Within B3LYP-D4/C-PCM, the second transition state in the aqueous oxidation of the Si-C bond of Si(OH)2F-CH2SiH3 (a cluster model of SiC or SiCO) by H2SO5 (3 further explicit waters, etchant at 1 mol/L, its parts already together, multistep oxidation; at this point: C-O forms, Si-C breaks, O-O breaks and 2 H transfers) is found to have a Si-C distance (bond to the leaving group) of 1.979 Å and a magnitude of the imaginary frequency of 532 cm-1.

the first transition state in the aqueous cleavage of the Si-C bond of Si(OSiH3)(OH)2-CH3 (a cluster model of a low-k organosilicate) by OH⁻ with N(CH3)4⁺ (3 further explicit waters, etchant at 1 mol/L, its parts already together, associative path; at this point: Si-O forms) was studied in B3LYP-D4/C-PCM, where its Si-C distance (bond to the leaving group) equals 1.865 Å, its magnitude of the imaginary frequency equals 169 cm-1, its Si-O distance (forming bond) equals 2.363 Å and its angle between the forming bond and the bond to the leaving group equals 83 degrees.

the second transition state in the aqueous cleavage of the Si-C bond of SiH-CH2 at a corner of the cage Si4(CH2)6, whose other corners bear H (a cluster model of SiC) by acid hydrolysis with H3O⁺ (3 further explicit waters, etchant at 1 mol/L, dissociative path; at this point: Si-C breaks) was studied in B3LYP-D4/C-PCM, where its Si-C distance (bond to the leaving group) equals 2.376 Å and its magnitude of the imaginary frequency equals 223 cm-1.

the first intermediate in the aqueous cleavage of the Si-C bond of SiF3-CH2Cl (a cluster model of a low-k film, as made or after a plasma) by F⁻ (3 further explicit waters, etchant at 1 mol/L, associative path; at this point: adduct) was studied in B3LYP-D4/C-PCM, where its Si-C distance (bond to the leaving group) equals 1.888 Å.